{"formula": "Al9Rh2(001) slab", "sg": "P21/c, #14", "case": "8.6 Å thick layer", "xc": "DFT (LDA)", "electronic density of states near the Fermi level (within about 0.2 eV) [states/eV per atom]": 0.393}
{"formula": "RuLuB4", "sg": "Pbam, #55", "xc": "DFT-r2SCAN", "E_f [eV/atom]": -0.70}